With DFT (LDA), we obtain for Cs$_{2}$Ag$_{2}$ZrS$_{3}$Se (space group P1) a theoretical widest gap near the Fermi level of 1.746 eV and a theoretical gap between filled and empty levels of 1.746 eV. Calculations on a film with its surfaces parallel to the (100) planes of Fe$_{3}$Ir (approximately 8 Å in thickness, {0001}-oriented in the parent hexagonal frame, ruthenium in place of the outermost iron) with TASK yield a magnetic moment of 0.95 μB/atom.